Simulation summary

Calculations on C2 Hf4 Se1 Sn1 (P-6m2) with optB86b-vdW yield an enthalpy of formation of -1.1 eV per atom.
Calculations on Mg5 Te6 Zn1 (P31m) with PBEsol yield an orientationally averaged electronic relative permittivity ε_r,∞ of 6.016, a direction-averaged n(0) of 2.453 and a birefringence (n_e − n_o) of 0.025.
With PBEsol, we obtain for H2 Hf1 Te1 (R3m) a bulk elastic modulus of 100 GPa.
Calculations on Hf3 O8 Sr2 (C2/m) with SevenNet-l3i5 (machine-learned potential) yield a bulk elastic modulus of 110 GPa.